DFT results

Task: estimate the PBEsol result for Co2Ru3 [I4/mmm] (uniaxially strained by +1.2% along [001]).
Answer: average transverse strain -0.384 %

Task: estimate the PET-OMAD-S (machine-learned potential) result for AuMg3Rh4 [I41/amd] (at a pressure of 5 GPa).
Answer: average volume per atom 14.2 Å3/atom

Task: estimate the optB88-vdW result for CuGe2LaZn [I-4m2].
Answer: DOS near EF (about ±0.2 eV) 0.453 states/eV per atom

Q: What does LDA give for Au8InSn2 [C2/m]?
A: The ΔHf is -0.07 eV/atom.

Task: estimate the WC result for a 2D slab of Cl3Ti (uniaxial ε = +2% along the shortest lattice translation).
Answer: net magnetization 0.25 μB/atom

Q: What does HSE06 give for N-Nb2O5 (ε_biax = -3.6% in the (001) plane)?
A: The maximum first-shell O–neighbour separation r_max is 1.966 Å and the strain perpendicular to the (001) plane is 1.468 %.

Q: What does SCAN give for NiZn13 [C2/m]?
A: The DOS near EF (about ±0.4 eV) is 0.214 states/eV per atom.

Q: What does r2SCAN give for As7Ga6In [R3m]?
A: The ΔHf is -0.43 eV/atom.

Task: estimate the r2SCAN result for RuNi3Cu2 [P3m1] (remark: doubtful: it includes the strain energy of another functional's geometry).
Answer: ΔHf 0.12 eV/atom

Q: What does DSH give for AtI3Si [Pmn21] (at a pressure of 2 GPa)?
A: The calculated Eg is 3.27 eV.

Q: What does evGW0@r²SCAN give for AgCN [R3m]?
A: The calculated smallest direct gap is 6.548 eV.

Task: estimate the vdW-DF-cx result for BiO6Sr2Ta [Fm-3m].
Answer: reciprocal of the direction-averaged inverse hole effective mass 0.351 m0

Q: What does MACE-MPA-0 (machine-learned potential) give for Pt3Sc4Zn [P4/mmm]?
A: The average volume per atom is 18.0 Å3/atom.

Q: What does PBEsol give for AgGa2Pd [P4/mmm]?
A: The minimum optical phonon frequency ω_min at the Γ point (imaginary modes negative) is 68.09 cm-1.

Task: estimate the M06-HF result for Ga2InSe2Te [P3m1] (at a pressure of 1.5 GPa).
Answer: calculated smallest direct gap 5.438 eV

Task: estimate the HSE06 result for chalcopyrite CuGaTe2 (uniaxially strained by -1.5% along [100]).
Answer: electron band mass 0.10 m0

Q: What does PBEsol+DMFT give for Sr3Rh7Cu2 [R-3m] (at 10 GPa)?
A: The calculated Eg is 0.00 eV.

Q: What does BEEF-vdW give for BeHgTe4Zn2 [R3m]?
A: The average volume per atom is 30.1 Å3/atom.

Q: What does HSEsol give for Mo2RuTaW2 [I4/mmm] (constrained to the TaTiW2Mo2 lattice)?
A: The DOS near EF (about ±0.4 eV) is 0.727 states/eV per atom.

Task: estimate the HSE06 result for In3Al5Sb7As [R3m] (on the lattice of Ga3Al5Sb7As).
Answer: calculated Eg 0.50 eV

Task: estimate the LAK result for AgSSeY [P21] (remark: doubtful: it includes the strain energy of another functional's geometry).
Answer: ΔHf -1.49 eV/atom

Q: What does HSE06+BSE give for C2H8ClN5O [P-1]?
A: The EB of the lowest-lying direct exciton is 1.727 eV, the optical gap (lowest bright exciton) is 4.233 eV and the n at 589 nm including e–h interaction is 1.755.

Task: estimate the r²SCAN+SOC result for CoCu [Pm-3m].
Answer: net magnetization 0.87 μB/atom

Q: What does r²SCAN+D3(BJ) give for C12H11Cl3CoN6 [P-1]?
A: The calculated Eg is 1.92 eV.

Task: estimate the HSE06 result for cubic MgO2 (remark: doubtful).
Answer: reciprocal of the direction-averaged inverse hole effective mass 3.614 m0

Q: What does r2SCAN give for MgS2Te2Zn3 [R3m]?
A: The electron band mass is 0.18 m0.

Task: estimate the PBEsol result for Ba2O6ScTa [P4/mmm].
Answer: ΔHf -3.27 eV/atom

Task: estimate the r²SCAN+D3(BJ) result for InSiTe3 [P-31m] (+1.5% shear strain between [11-20] and [1-100]).
Answer: mean distance to the closest neighbouring atom 2.565 Å, shortest bond length from Si to its first coordination sphere 2.308 Å and maximum first-shell Si–neighbour separation r_max 2.512 Å

Task: estimate the HSE12 result for K2BaMnV2O8 [P-3m1] (+2% biaxial strain in the (11-20) plane, other dimensions held).
Answer: calculated Eg 4.62 eV

Q: What does HSE06+D3(BJ) give for C34H22S4 [C2/m]?
A: The calculated smallest direct gap is 1.242 eV.

Task: estimate the SCAN result for AlAs4Ga5P2 [Pmm2] (applied [010]–[001] shear of +5.4%).
Answer: reciprocal of the direction-averaged inverse hole effective mass 0.180 m0, E_strain 12.47 meV/atom and τ 3.363 GPa

Task: estimate the r2SCAN result for Cd2RhV5 [P-4m2].
Answer: average volume per atom 14.8 Å3/atom